| compound | symmetry | method | remark | result |
|---|---|---|---|---|
| Ti₂Sr₂BaO₇ | I4/mmm | DFT (r2SCAN) | - | density 5.41 g/cm³; energy above competing phases 4 meV/atom; cohesive energy 6.27 eV/atom |
| Al₂In₂Ti₆N₃ | R-3m | DFT (r2SCAN) | - | shear modulus 97 GPa; Young's modulus 238 GPa |
| Ti₅Te₈ | R3 | DFT (PBEsol) | - | bulk modulus 51 GPa |
| KCuSc2S4 | R3m | hybrid DFT (HSE06) | - | formation energy -1.71 eV/atom |
| Zr₂Si₂Te₃Se₄ | P-1 | r²SCAN+rVV10 | - | net magnetic moment 0.00 μB/atom |
| Pt₂Ni₉Sb | P-3m1 | DFT (r2SCAN) | - | formation energy -0.07 eV/atom |
| Ba2NiNbO6 | R3m | r²SCAN+U | - | mass that the first step gives off as O2 1.5 % |
| AlNiAgCl₆ | R3 | DFT (r2SCAN) | the magnetic order is undecided | net magnetic moment 0.22 μB/atom |